Computed values

Crystal & Symmetry & System & Functional & Remark & Result \\
\hline
hexagonal Sc$_6$GeS$_5$ & P6$_3$22, #182 & - & DFT-PBEsol & - & net moment 0.0 μB per atom \\
monoclinic W$_{12}$Y$_5$NaO$_{32}$ & P2/m, #10 & - & DFT-r2SCAN & - & energy of formation -2.5 eV per atom \\
monoclinic ordered Sn$_{0.75}$Ge$_{0.25}$S$_2$ & P2/m, #10 & - & r2SCAN+rVV10 & - & volume 22 Å³ per atom \\
monoclinic Au$_4$Nb$_2$Ta$_7$C$_6$(001) slab & P2/m, #10 & - & DFT-r2SCAN & on (001), next to Au & barrier to splitting adsorbed H2O in r2SCAN 1.62 eV; barrier to splitting gaseous H2O in r2SCAN 1.37 eV; energy of H2O's fragments side by side in r2SCAN 0.91 eV; transition-state energy for splitting H2O in r2SCAN 1.37 eV \\
Bi2Sn4SiO13 & C2/c & - & r2SCAN+rVV10 & - & volume 13 Å³ per atom \\
triclinic Sc$_{23}$PbSe$_{24}$S$_{24}$ & P1, #1 & - & DFT-r2SCAN & - & density 4.14 g/cm³; cohesive energy 4.79 eV/atom; states at Fermi level 0.114 per eV per atom \\
LiY2SbO6 & P21/c & (011) surface & DFT-r2SCAN & - & surface energy 1.2 J/m² \\
hexagonal ZnIr & P$\bar{6}$m2, #187 & - & DFT-r2SCAN & - & shear modulus 111 GPa; Young's modulus 287 GPa \\
cubic Sc$_3$AsS$_3$ & Pm$\bar{3}$m, #221 & - & DFT-r2SCAN & - & bulk modulus 90 GPa \\
triclinic Ru$_2$Cr$_2$La$_3$SrO$_{12}$ & P1, #1 & neutral O monovacancy & DFT-r2SCAN & - & change of the net moment by a vacancy 0.00 μB \\
tetragonal TiYSi(001) slab & P4/nmm, #129 & - & DFT-r2SCAN & - & adsorption energy of whole CH4 in r2SCAN -0.11 eV \\
rhombohedral barium carbodiimide (BaCN$_2$) & R3c, #161 & (11$\bar{2}$0) face & DFT-r2SCAN & - & surface energy 0.2 J/m² \\
tetragonal NiSi$_5$P$_4$ & I$\bar{4}$, #82 & - & DFT-HSE06 & - & theoretical least direct gap 1.37 eV \\
cubic Al$_7$W$_{17}$Ti$_8$(100) slab & Fm$\bar{3}$m, #225 & - & DFT-r2SCAN & - & surface energy 2.6 J/m² \\
trigonal Al$_7$Ru$_2$Ni$_6$Si$_2$ & P$\bar{3}$m1, #164 & - & DFT-r2SCAN & - & volume 12 Å³ per atom \\
monoclinic SnRu$_2$Tm$_2$(11$\bar{1}$) slab & C2/c, #15 & - & DFT-r2SCAN & - & adsorption energy of whole N2 in r2SCAN -1.78 eV \\